{"compound": "ordered Ge0.75Si0.25", "space_group": "P63mc, no. 186", "system": "(10-10) surface, H-terminated 3.4 Å slab", "method": "DFT-LDA", "distance between the slab's top and bottom atomic planes, not counting H [Å]": 2.220, "minimum pair distance r_min (H atoms omitted) [Å]": 2.361}
{"compound": "ordered Si0.5Ge0.25Sn0.25", "space_group": "R3m, no. 160", "system": "(11-20) surface, H-terminated 8.2 Å slab", "method": "GGA-PBEsol", "distance between the slab's top and bottom atomic planes, not counting H [Å]": 6.310, "minimum pair distance r_min (H atoms omitted) [Å]": 2.343}
{"compound": "SnGe2", "space_group": "C2/m, no. 12", "system": "(100) surface, H-terminated 6.3 Å slab", "method": "GGA-PBEsol", "distance between the slab's top and bottom atomic planes, not counting H [Å]": 4.077, "minimum pair distance r_min (H atoms omitted) [Å]": 2.444}
{"compound": "ordered Si0.5Ge0.5", "space_group": "Imm2, no. 44", "system": "(100) surface, H-terminated 7.9 Å slab", "method": "GGA-PBEsol", "distance between the slab's top and bottom atomic planes, not counting H [Å]": 5.847, "minimum pair distance r_min (H atoms omitted) [Å]": 2.342}
{"compound": "SnGeSi4", "space_group": "Imm2, no. 44", "system": "(100) surface, H-terminated 6.0 Å slab", "method": "GGA-PBE", "distance between the slab's top and bottom atomic planes, not counting H [Å]": 4.113, "minimum pair distance r_min (H atoms omitted) [Å]": 2.358}
{"compound": "ordered Si0.5Sn0.5", "space_group": "Imm2, no. 44", "system": "(100) surface, H-terminated 6.3 Å slab", "method": "r2SCAN meta-GGA", "distance between the slab's top and bottom atomic planes, not counting H [Å]": 4.448, "minimum pair distance r_min (H atoms omitted) [Å]": 2.339}
{"compound": "c-Si", "system": "(111) surface, H-terminated 9.4 Å slab", "method": "GGA-PBEsol", "distance between the slab's top and bottom atomic planes, not counting H [Å]": 7.009, "minimum pair distance r_min (H atoms omitted) [Å]": 2.347}
{"compound": "SnSi5", "space_group": "Imm2, no. 44", "system": "(010) surface, H-terminated 5.9 Å slab", "method": "r2SCAN meta-GGA", "distance between the slab's top and bottom atomic planes, not counting H [Å]": 4.174, "minimum pair distance r_min (H atoms omitted) [Å]": 2.340}